First-principles data

Calculations on the indium gallium antimonide In2Ga3Sb5 (No. 119) (+2.4% equibiaxial strain in (001)) with PET-OMat-S+D3(BJ) (machine-learned potential) yield a volume of 31.8 Å³ per atom.